## 4H-SiC, C–Ti complex (Cᵢ–Ti_Si), 4H host, defect with charge -2 and Cs point-group symmetry
HSE06 at r²SCAN's lattice results
length of the defect's C-C bond: 1.455 angstrom

## electron-impact dissociative attachment of Ge(O)H₂ gas forming GeH₂ and O⁻
ωB97M-V//ωB97X-D3(BJ) results
remark: not checked against measurements
minimum energy thermochemically required for the reaction at 0 K: 2.93 eV

## unsupported (112̄0) nanosheet of 10 cation layers taken from the wurtzite polymorph of AlN (P6_3mc), each surface carrying 1 added NH₃ per 27 Å²
r²SCAN+rVV10 results
remark: not checked against measurements; sensitive to the arrangement of H
absolute vacuum-level difference between the two surfaces: 0.00 eV
change in ionization potential relative to the bare film (from the bulk VBM, averaged over both surfaces): -0.28 eV

## InNi₂Lu₂ (Cmmm, No. 65), r2SCAN cell and atomic positions, with b > a > c
r²SCAN + Boltzmann transport with a constant relaxation time results
remark: this method missed its lab check on Hall coefficients for a constant mean free path; a component's sign depends on the scattering that is assumed; so anisotropic that a polycrystal's value can lie far from the mean
ordinary RH at 295 K (H ∥ a, low-field limit, negative if electron-like): -3.55 ×10⁻¹⁰ m³/C
ordinary Hall coefficient for B ∥ b and ωcτ ≪ 1 at 295 K (RH < 0 for electrons): -0.051 ×10⁻¹⁰ m³/C
low-field ordinary RH (295 K, H ∥ c): -1.51 ×10⁻¹⁰ m³/C
ordinary Hall coefficient R0 in the weak-field limit at 295 K, averaged over directions (negative for electron-like carriers): -1.71 ×10⁻¹⁰ m³/C